Computed values

We ran G0W0 with spin-orbit coupling on Ag2Ga2Se3S (space group C2, No. 5) and found that its computed band gap is 1.83 eV.
When La4Ga6O15 (space group Ima2, No. 46) is calculated with a calculation of effective masses (r²SCAN on HSE06's structure, without spin-orbit coupling), the holes' distance to the next band at their edge is 0.15 eV.
When Ni2VGa (space group Fm-3m) is calculated with r2SCAN meta-GGA, the density is 8.36 g/cm³, the energy above competing phases is 16 meV/atom, the cohesive energy is 4.49 eV/atom and the states at Fermi level is 0.71 per eV per atom.
When YZn15V16O48 (space group P1, No. 1) is calculated with r²SCAN+U (remark: the magnetic order is undecided), the magnetic moment is 0.21 μB per atom.
When the (100) face of CaB12 (space group Fm-3m, No. 225) is calculated with r2SCAN meta-GGA, the work function is 5.28 eV.
We ran r²SCAN+D4 on ZrTa2Se6 (space group P-31m, No. 162) and found that its density is 7.27 g/cm³, its energy above competing phases is 47 meV/atom and its states at Fermi level is 0.45 per eV per atom.
We ran r2SCAN meta-GGA on Sc6Rh2Sn (space group Immm, No. 71) and found that its density is 5.14 g/cm³, its energy above competing phases is 27 meV/atom, its cohesive energy is 4.93 eV/atom and its states at Fermi level is 0.70 per eV per atom.
When SrUO4 (space group Pbcm, No. 57) is calculated with DFT (PBEsol), the volume is 14.7 Å³ per atom.
We ran r²SCAN+rVV10 on MnIn24As7Te24 (space group P1, No. 1) and found that its density is 5.70 g/cm³, its energy above competing phases is 78 meV/atom, its cohesive energy is 2.99 eV/atom and its states at Fermi level is 0.00 per eV per atom.
We ran r²SCAN0 on Ba11Sr4PdO16 (space group I4/mmm, No. 139) and found that its density is 5.95 g/cm³ and its energy above competing phases is 121 meV/atom.
We ran r2SCAN meta-GGA on LiNd4Se5 (space group I4/m, No. 87) and found that its shear modulus is 36 GPa and its Young's modulus is 92 GPa.
We ran r2SCAN meta-GGA on the (101) surface of TmCuS2 (space group Pnma) and found that its surface energy is 0.57 J/m².
We ran GW (G₀W₀@r²SCAN) on CsZr2I9 (space group P2/c, No. 13) (start: r²SCAN) and found that its computed band gap is 3.26 eV.
When KPt3Si (space group P6/mmm, No. 191) is calculated with r2SCAN meta-GGA, the density is 11.83 g/cm³, the energy above competing phases is 45 meV/atom, the cohesive energy is 5.06 eV/atom and the states at Fermi level is 0.26 per eV per atom.
We ran r2SCAN meta-GGA on the (100) surface of Ga4Sb3As (space group P-43m) (remark: on (100), C next to Ga, H to As and Ga) and found that its barrier to splitting adsorbed CH4 in r2SCAN is 1.74 eV, its barrier to splitting gaseous CH4 in r2SCAN is 1.638 eV and its transition-state energy for splitting CH4 in r2SCAN is 1.64 eV.
We ran revTPSS on Nb2WMo (space group Immm) and found that its formation energy is -0.06 eV per atom.
We ran derived from a search for surface states (r²SCAN) on Ba2SrUO6 (space group R-3, No. 148) (remark: may differ on a face or cut of like energy) and found that its share of the crystal's semilocal gap that the face keeps is 78 %.
We ran r²SCAN+rVV10 on La2Al2Ge3 (space group C2/m, No. 12) and found that its volume is 23.6 Å³ per atom.
We ran r2SCAN meta-GGA on the (0001) face of LaMg2Cu9 (space group P63/mmc, No. 194) and found that its surface energy is 1.42 J/m².
When the (10-13) face of Zr2MnFe3 (space group P63/mmc, No. 194) is calculated with r2SCAN meta-GGA, the surface energy is 2.23 J/m².
We ran r2SCAN meta-GGA on Ba2Cd3Bi4 (space group Cmce, No. 64) and found that its shear modulus is 17 GPa and its Young's modulus is 44 GPa.
When Ti5Ir (space group C2/m, No. 12) is calculated with r2SCAN meta-GGA, the bulk modulus is 146 GPa.
When Pd on the In site in InP is calculated with r²SCAN+rVV10, against HSE06's band edges, the defect's donor level, below the conduction-band bottom is 1.01 eV, the defect's acceptor level, above the valence-band top is 0.77 eV and the defect's deepest level, from the nearer band edge is 0.65 eV.
When the (21-30) face of RbCo2Al9 (space group P6/mmm, No. 191) (spin-restricted) is calculated with r2SCAN meta-GGA, the surface energy is 1.31 J/m².
When HoRh2Si2 (space group I4/mmm, No. 139) is calculated with r2SCAN meta-GGA, the bulk modulus is 169 GPa.
When MgHg4Te5 (space group I-4, No. 82) is calculated with HSE06 hybrid DFT, the computed band gap is 0.63 eV.
We ran HSE06 hybrid DFT on RbTbMo2O8 (space group C2/c, No. 15) (remark: 4f levels left out) and found that its computed band gap is 4.84 eV.
We ran r2SCAN meta-GGA on the (10-11) face of Hf2Ni3Si (space group P63/mmc, No. 194) (spin-restricted) and found that its work function is 3.73 eV.
Experimentally, Ca3Ga2Ge3O12 (Ia-3d) has a shear modulus of 71 GPa (garnet, single crystal, average from measured elastic constants, Brillouin scattering) and a Young's modulus of 186 GPa (garnet, single crystal, average from measured elastic constants, Brillouin scattering). We ran r2SCAN meta-GGA on garnet-type Ca3Ga2Ge3O12 and found that its shear modulus is 81 GPa and its Young's modulus is 206 GPa.
We ran HSE06 with spin-orbit coupling where it matters, over all directions on tetragonal PbTiO3 and found that its electron effective mass is 1.01 electron masses.
We ran r2SCAN meta-GGA on a S interstitial defect in LaMg6Ga2 (space group P4/mmm, No. 123) and found that its binding energy of one added S atom is 1.76 eV, its volume that one added S atom takes up is 21.6 Å³ and its change of the cell's net moment with one S atom added is 0.00 μB.
When a neutral Ge-site vacancy in Ge2AsTe4 (space group C2/m, No. 12) is calculated with r²SCAN+rVV10, the change of the net moment by a vacancy is 0.00 μB.